First-principles data

With rev-vdW-DF2, we obtain for a sheet of BSb (two layers, turned 180°, Sb over a hollow) an E<sub>vac</sub> − E<sub>F</sub> of 4.89 eV.
Calculations on a sheet of SnS2 (two layers, turned 180°, S over Sn) with DFT-LDA yield an ionisation energy of 6.90 eV.
With SevenNet-l3i5+D3(BJ) (machine-learned potential), we obtain for HfO<sub>4</sub>Sn (P2<sub>1</sub>/c, #14) an enthalpy of formation of -2.65 eV per atom.
With DFT (PBE), we obtain for MgP<sub>2</sub>V (P6<sub>3</sub>/mmc, #194) a mass per unit volume of 3.533 g/cm3, a mean distance to the closest neighbouring atom of 2.484 Å, a cell parameter a of 3.404 Å, a lattice parameter c of 12.85 Å and an avg. distance from P to its 7 NNs of 2.585 Å.
With DFT (PBE), we obtain for Cd<sub>2</sub>HgS<sub>2</sub>Se<sub>2</sub>Zn (Pm, #6) (1:1 superlattice) an enthalpy of formation of -0.53 eV per atom.
Calculations on CdHg<sub>2</sub>Mg<sub>2</sub>Te<sub>6</sub>Zn (Pmm2, #25) (1:1 superlattice) with PET-OMAD-S (machine-learned potential) yield a bulk modulus B of 40 GPa.
With r2SCAN meta-GGA, we obtain for a sheet of InTe an ionisation energy of 5.72 eV.
Calculations on a 2D form of BrClNi with PBEsol+U yield a largest on-site spin moment of 1.632 Bohr magnetons.